Calculated properties

Task: estimate the HSE06 hybrid DFT result for Ir_i in α-quartz SiO2 [P3221, trigonal] (μ_tot(q = +3) = 0 μB, μ_tot(q = +2) = 1 μB, q = +2 in a metastable atomic configuration) (remark: a lower electronic state was found; an unsure charge correction; such energies were too low in their lab check).
Answer: Eem for electron capture at q = +3 (vertical, if radiative) 5.78 eV and vertical hole photoionization energy of the defect in charge state +3 2.04 eV

Q: What does r2SCAN meta-GGA give for Si-terminated MnP-type NiSi(001) under a thin melt-quenched TiN layer (45 at./nm² overlayer, 2-sample average, terminating plane 0.59 Å above the next (Ni) plane as cut, in-plane cell area 103 Å²) (remark: a learned potential made the layer; the bare face reconstructs in this cell)?
A: The mean Ni-N bond length between added atoms and substrate is 2.12 Å, the mean Ni-Ti bond length between added atoms and substrate is 2.92 Å, the mean Si-N bond length between added atoms and substrate is 1.86 Å and the mean Si-Ti bond length between added atoms and substrate is 2.74 Å.

Q: What does HSE06 on r2SCAN geometries give for an H atom (neighbours Ga at 1.55 Å (which has 3 O); nearest O at 2.60 and 2.66 Å) at an O vacancy holding one H (charge -1; as H on metal; the missing O was bonded to 1 Ga and 2 Zn; nearest metals Ga at 1.6 Å, Zn at 2.4 Å, Zn at 2.8 Å, Zn at 3.3 Å and Ga at 3.3 Å) in reduced-density amorphous InGaZnO4 (ρ = 5.53 g cm⁻³) (remark: such values missed their lab check, which had only other elements; a learned potential made the glass; metals trap two of the electrons, and in HSE06 such forms are almost never as stable as charge +1)?
A: The nuclear quadrupole coupling constant C_Q of ²H is 0.078 MHz and the electric field gradient asymmetry parameter is 0.09.

Task: estimate the r2SCAN on PBEsol geometries result for V on Ir's site at the 1/2⟨110⟩ edge dislocation in Ir [Fm-3m] (Burgers vector 1/2⟨110⟩, line along ⟨112⟩, glide plane (111), one defect per 9.4 Å of line) (remark: this method missed its lab check in other metals).
Answer: Eb to the dislocation, positive if attractive 0.28 eV

Task: estimate the ωB97M-V/C-PCM//B3LYP-D4 with no outer waters and a literature proton hydration energy result for the aqueous equilibrium [GeCl2(OH)3]⁻ + Cl⁻ + H⁺ ⇌ [GeCl3(OH)2]⁻ + H2O (remark: not checked against measurements, and ωB97M-V/SMD's mean absolute error on binding constants is 8.1 log units).
Answer: log K value for the reaction at 25 °C -2.3

Q: What does r2SCAN+rVV10//rev-vdW-DF2 give for the reaction Rh(CO)3* → Rh(CO)2* + CO* on Rh(111) (remark: this method puts whole depositions too far uphill; the slab's lower magnetic state isn't used)?
A: The ΔrE for separately adsorbed species is -0.18 eV.

Q: What does CCSD(T)//ωB97X-D3(BJ) give for the F-loss channel forming SF⁻ in DEA to gaseous SF2 (remark: not checked against measurements)?
A: The thermodynamic threshold (T = 0 K) is 1.56 eV.

Q: What does r2SCAN meta-GGA give for an In atom (bonded to 4 O and 1 H; to 6 O without the defect; 2.12 Å from the defect) at an O vacancy holding one H (charge +1; as H on metal; the missing O was bonded to 3 In; nearest metals In at 1.8 Å, In at 2.1 Å, In at 3.5 Å, In at 3.6 Å and In at 3.6 Å) in amorphous In-Zn mixed oxide with a molar In-to-Zn ratio of 2:1 (remark: not checked against measurements; a learned potential made the glass; includes a lasting rearrangement of the glass; without the cell's charged background, about 0.2 eV higher per unit of positive charge; with the core hole its sign may differ)?
A: The initial-state contribution to the In 1s binding energy shift from the average over In atoms in the defect-free film is 0.37 eV and the initial-state contribution to the In 1s binding energy shift, referenced to the same atom with no defect present is 0.77 eV.